DFT-r2SCAN predicts that the 12 O atoms (those within 4 Å of the defect) at an O vacancy holding one H (charge +1; as H on metal; the missing O was bonded to 3 In and 1 Zn; nearest metals Zn at 2.1 Å, In at 2.1 Å, In at 2.6 Å, In at 2.8 Å and Ga at 3.0 Å) in InGaZnO₄ in the amorphous state (remark: not checked against measurements; a learned potential made the glass; the structure isn't a minimum in HSE06; without the cell's charged background, about 0.2 eV higher per unit of positive charge) has a mean initial-state chemical shift in O 1s binding energy with respect to the same sites in the defect-free host of 0.11 eV.